Computed values

GGA-PBEsol gives TiNi6Ge (P4/mmm) a density of electronic states g(E) within roughly 0.2 eV on either side of the Fermi level of 0.436 states/eV per atom, a Voigt–Reuss–Hill shear modulus of 102.8 GPa, an E_Hill of 266.3 GPa, an elastic constant C11 of 313.9 GPa, an elastic constant C12 of 167.4 GPa and an elastic constant C13 of 172.5 GPa. GGA-PBEsol predicts that vanadium iron germanide (VFe2Ge) (I4/mmm) has a density of electronic states g(E) within roughly 0.2 eV on either side of the Fermi level of 0.769 states/eV per atom, a mean carrier speed at the Fermi energy of 1.806 10⁵ m/s, a spin polarisation in the vicinity of the Fermi level of 70.06 % and a maximum site-projected spin moment of 0.473 μB. MVS predicts that Al4GaN4As (I-4m2) (-1.5% uniaxial strain parallel to [001]) has a density of electronic states g(E) within roughly 0.2 eV on either side of the Fermi level of 0.088 states/eV per atom. HSE gives hafnium nickel silicide (HfNiSi2) (Cmcm) a density of electronic states g(E) within roughly 0.2 eV on either side of the Fermi level of 0.153 states/eV per atom.